With harmonic transition-state theory on rev-vdW-DF2, we obtain for the step from cyclo[C(CH$_{2}$CH)CH(O)CHCHCHCH]* and O* (initial state) to cyclo[C(CHCH)CH(O)CHCHCHCH]* and OH* (final state) on the Ru(10-11) facet (remark: this method missed its lab check on barriers) a common logarithm of the rate constant of the forward reaction in s⁻¹ per site, at 200 °C and unit coverages of 0.4, a common logarithm of the rate constant of the forward reaction in s⁻¹ per site, at 300 °C and unit coverages of 2.7, a common logarithm of the rate constant of the forward reaction in s⁻¹ per site, at 400 °C and unit coverages of 4.3 and a log10(k$_{rev}$/s⁻¹) at 300 °C, per site at unit coverages of 2.0. With harmonic transition-state theory on optB88-vdW//rev-vdW-DF2, we obtain for the loss of one H atom from adsorbed 2,4-pentanedionate to give CH$_{3}$C(O)CHC(CH$_{2}$)O(a) and H(a) on Mo(111) (acac: acetylacetonate) (remark: the same calculation in rev-vdW-DF2 missed its lab check on barriers) a lg(k$_{fwd}$/s⁻¹) at 200 °C of 9.4, a lg(k$_{fwd}$/s⁻¹) at 300 °C of 10.0, a lg(k$_{fwd}$/s⁻¹) at 400 °C of 10.3 and a log10(k$_{rev}$/s⁻¹) at 300 °C, per site at unit coverages of 5.5.